compound & space group & system & method & remark & result \\
\hline
HfSiO4 & I41/amd & interstitial Ta atom & r²SCAN & this charge state isn't settled & distance between Ta and its nearest neighbor O in the +5 charge state 1.80 Å; distance between Ta and its nearest neighbor O in the +4 charge state 1.96 Å; distance between Ta and its nearest neighbor O in the +3 charge state 2.02 Å; distance between Ta and its nearest neighbor O in the +2 charge state 2.10 Å; distance between Ta and its nearest neighbor O in the +1 charge state 2.15 Å; distance between Ta and its nearest neighbor O in the 0 charge state 2.21 Å \\
Zn2SnO4 & P4122 & Ta-for-Zn substitution, Wyckoff 4a site, 6-fold coordinated by O, mean neighbour distance 2.13 Å & HSE & this charge state isn't settled & distance between Ta and its nearest neighbor O in the +3 charge state 1.91 Å; displacement of Ta from the lattice site in charge state +3 0.07 Å; distance between Ta and its nearest neighbor O in the +2 charge state 2.00 Å; displacement of Ta from the lattice site in charge state +2 0.01 Å \\